Simulation summary

DFT-r2SCAN predicts that a free-standing (110) slab, 1.87 nm thick, of tantalum (Im-3m, No. 229) (8-layer slab) (remark: not checked against measurements) has an excess energy with respect to bulk at 0 K of 0.307 eV per atom and an effective surface energy γ_eff at 0 K (excess energy per nominal area) of 2.54 J m⁻².
PBEsol on rescaled r²SCAN geometries gives a freestanding NW (wire axis ∥ [100], D = 2.14 nm) of nickel monoaluminide (Pm-3m, No. 221) (88 atoms/cell, cell formula Al44Ni44) (remark: not checked against measurements) an excess energy with respect to bulk at 0 K of 0.309 eV per atom and an effective surface energy γ_eff at 0 K (excess energy per nominal area) of 2.26 J m⁻².
PBEsol on rescaled r²SCAN geometries predicts that a free-standing (100) slab, 1.04 nm thick, of ruthenium aluminide (Pm-3m, No. 221) (7 atomic layers, symmetric Al termination) (remark: not checked against measurements) has a formation energy per atom relative to the bulk compound at 0 K (chemical potential of excess atoms taken from aluminum metal) of 0.133 eV per atom and a 0 K surface excess energy per nominal area with a metallic Al reservoir for off-stoichiometric atoms of 0.84 J m⁻².
RPBE on rescaled r²SCAN geometries predicts that a free-standing 0.43 nm diameter [111] nanowire of RuSi (Pm-3m) (6 atoms per repeat, as Ru3Si3) (remark: not checked against measurements) has an excess energy with respect to bulk at 0 K of 1.467 eV per atom and an effective surface energy γ_eff at 0 K (excess energy per nominal area) of 2.01 J m⁻².
PBEsol on rescaled r²SCAN geometries predicts that a free-standing (001) slab, 2.28 nm thick, of tantalum phosphide (I4_1md, No. 109) (asymmetric slab of 16 atomic layers, Ta-terminated top surface) (remark: not checked against measurements) has an excess energy with respect to bulk at 0 K of 0.234 eV per atom and an effective surface energy γ_eff at 0 K (excess energy per nominal area) of 2.75 J m⁻².
RPBE on rescaled r²SCAN geometries gives a free-standing 1.52 nm diameter [110] nanowire of Au (Fm-3m) (30 atoms per repeat) (remark: not checked against measurements) an excess energy with respect to bulk at 0 K of 0.183 eV per atom and an effective surface energy γ_eff at 0 K (excess energy per nominal area) of 0.61 J m⁻².
DFT-PBEsol predicts that a freestanding NW (wire axis ∥ [10-10], D = 0.56 nm) of cobalt (P6_3/mmc, No. 194) (10 atoms/cell) (remark: not checked against measurements) has an excess energy with respect to bulk at 0 K of 1.446 eV per atom and an effective surface energy γ_eff at 0 K (excess energy per nominal area) of 3.12 J m⁻².
PBEsol on rescaled r²SCAN geometries predicts that a free-standing (110) slab, 0.73 nm thick, of silver (Fm-3m, No. 225) (5-layer slab) (remark: not checked against measurements) has an excess energy with respect to bulk at 0 K of 0.340 eV per atom and an effective surface energy γ_eff at 0 K (excess energy per nominal area) of 1.17 J m⁻².
RPBE on rescaled PBEsol geometries predicts that a free-standing (111) slab, 0.9 nm thick, of platinum (Fm-3m, No. 225) (4-layer slab) (remark: not checked against measurements) has an excess energy with respect to bulk at 0 K of 0.271 eV per atom and an effective surface energy γ_eff at 0 K (excess energy per nominal area) of 1.26 J m⁻².
PBEsol on rescaled r²SCAN geometries predicts that a freestanding NW (wire axis ∥ [100], D = 1.01 nm) of tungsten (Im-3m, No. 229) (16 atoms/cell) (remark: not checked against measurements) has an excess energy with respect to bulk at 0 K of 1.495 eV per atom and an effective surface energy γ_eff at 0 K (excess energy per nominal area) of 3.84 J m⁻².
DFT-r2SCAN gives a freestanding NW (wire axis ∥ [110], D = 1 nm) of cobalt monosilicide (P2_13, No. 198) (46 atoms/cell, cell formula Co23Si23) (remark: not checked against measurements; magnetic here, unlike the bulk, perhaps spuriously) an excess energy with respect to bulk at 0 K of 0.624 eV per atom and an effective surface energy γ_eff at 0 K (excess energy per nominal area) of 2.37 J m⁻².
PBEsol on rescaled r²SCAN geometries gives a free-standing (001) slab, 0.61 nm thick, of titanium aluminide (P4/mmm, No. 123) (3 atomic monolayers, Al termination top and bottom, 4-atom cell indexing) (remark: not checked against measurements) a formation energy per atom relative to the bulk compound at 0 K (chemical potential of excess atoms taken from aluminum metal) of 0.449 eV per atom and a 0 K surface excess energy per nominal area with a metallic Al reservoir for off-stoichiometric atoms of 1.38 J m⁻².
PBEsol on rescaled r²SCAN geometries gives a freestanding NW (wire axis ∥ [100], D = 1.01 nm) of tantalum arsenide (I4_1md, No. 109) (16 atoms/cell, cell formula Ta8As8) (remark: not checked against measurements; partly reconstructed from the ideal cut) an excess energy with respect to bulk at 0 K of 0.835 eV per atom and an effective surface energy γ_eff at 0 K (excess energy per nominal area) of 1.97 J m⁻².
PBEsol on rescaled r²SCAN geometries predicts that a free-standing (111) slab, 0.46 nm thick, of trimolybdenum silicide (Pm-3n, No. 223) (7 atomic layers, symmetric Si termination) (remark: not checked against measurements) has an energy per atom relative to the bulk crystal at 0 K (excess atoms referenced to diamond-structure Si) of 1.133 eV per atom and an E_excess/A_nominal at 0 K (surplus atoms vs. diamond Si) of 2.88 J m⁻².
DFT-r2SCAN gives a free-standing 0.18 nm thick (010) film of PtSi (Pnma) (1 atomic layer) (remark: not checked against measurements; as cut, the layer is separate chains rather than a bonded sheet; partly reconstructed from the ideal cut) an excess energy with respect to bulk at 0 K of 1.750 eV per atom and an effective surface energy γ_eff at 0 K (excess energy per nominal area) of 1.68 J m⁻².
RPBE on rescaled r²SCAN geometries gives a freestanding NW (wire axis ∥ [001], D = 1.72 nm) of copper dialuminide (I4/mcm, No. 140) (78 atoms/cell, cell formula Al52Cu26) (remark: not checked against measurements) an excess energy with respect to bulk at 0 K of 0.248 eV per atom and an effective surface energy γ_eff at 0 K (excess energy per nominal area) of 1.15 J m⁻².
RPBE on rescaled r²SCAN geometries predicts that a free-standing (0001) slab, 0.84 nm thick, of vanadium disilicide (P6_222, No. 180) (4-layer slab) (remark: not checked against measurements) has an excess energy with respect to bulk at 0 K of 0.365 eV per atom and an effective surface energy γ_eff at 0 K (excess energy per nominal area) of 1.93 J m⁻².
PBEsol on rescaled r²SCAN geometries gives a free-standing (100) slab, 0.72 nm thick, of nickel disilicide (Fm-3m, No. 225) (5 atomic layers, symmetric Si termination) (remark: not checked against measurements) an energy per atom relative to the bulk crystal at 0 K (excess atoms referenced to diamond-structure Si) of 0.347 eV per atom and an E_excess/A_nominal at 0 K (surplus atoms vs. diamond Si) of 1.53 J m⁻².
PBEsol on rescaled r²SCAN geometries gives a free-standing 0.44 nm diameter [100] nanowire of Mo (Im-3m) (3 atoms per repeat) (remark: not checked against measurements; partly reconstructed from the ideal cut) an excess energy with respect to bulk at 0 K of 2.987 eV per atom and an effective surface energy γ_eff at 0 K (excess energy per nominal area) of 3.38 J m⁻².
DFT-r2SCAN predicts that a free-standing (100) slab, 1.16 nm thick, of niobium (Im-3m, No. 229) (7-layer slab) (remark: not checked against measurements) has an excess energy with respect to bulk at 0 K of 0.483 eV per atom and an effective surface energy γ_eff at 0 K (excess energy per nominal area) of 2.46 J m⁻².
PBEsol on rescaled r²SCAN geometries predicts that a free-standing 0.76 nm thick (10-10) film of TaN (P-6m2) (6 atomic layers, unlike faces with the top one Ta-terminated) (remark: not checked against measurements) has an excess energy with respect to bulk at 0 K of 0.520 eV per atom and an effective surface energy γ_eff at 0 K (excess energy per nominal area) of 2.98 J m⁻².
DFT-r2SCAN gives a free-standing (111) slab, 0.92 nm thick, of aluminum (Fm-3m, No. 225) (4-layer slab) (remark: not checked against measurements) an excess energy with respect to bulk at 0 K of 0.208 eV per atom and an effective surface energy γ_eff at 0 K (excess energy per nominal area) of 0.97 J m⁻².
DFT-r2SCAN gives a free-standing (112) slab, 1.09 nm thick, of niobium phosphide (I4_1md, No. 109) (asymmetric slab of 10 atomic layers, Nb-terminated top surface) (remark: not checked against measurements; magnetic here, unlike the bulk, perhaps spuriously) an excess energy with respect to bulk at 0 K of 0.395 eV per atom and an effective surface energy γ_eff at 0 K (excess energy per nominal area) of 2.15 J m⁻².
PBEsol on rescaled r²SCAN geometries gives a freestanding NW (wire axis ∥ [2-1-10], D = 0.58 nm) of molybdenum phosphide (P-6m2, No. 187) (6 atoms/cell, cell formula Mo3P3) (remark: not checked against measurements) an excess energy with respect to bulk at 0 K of 1.547 eV per atom and an effective surface energy γ_eff at 0 K (excess energy per nominal area) of 2.54 J m⁻².